Q: What does SOGGA11 give for the point defect O(N) in rhombohedral YTaN2 (R-3m) (substituted fraction x = 1/14)?
A: The energy of substitution is -0.8 eV.

Q: What does HSEsol give for a (11-20) thin film of Cs2KI3 (roughly 10 Å in thickness, a {110} face of the cubic parent, outermost cesium substituted with thallium)?
A: The calculated energy band gap is 3.9 eV.

Q: What does TASK give for trigonal Ba3YFe2O9 (P-3m1)?
A: The density of electronic states g(E) within roughly 0.4 eV on either side of the Fermi level is 0.220 states/eV per atom, the near-E_F spin polarization is 52.06 % and the max. atomic spin moment m_s is 3.342 μB.

Q: What does HSE06 hybrid DFT give for CaPdGa2Ge (I4mm)?
A: The density of electronic states g(E) within roughly 0.2 eV on either side of the Fermi level is 0.251 states/eV per atom.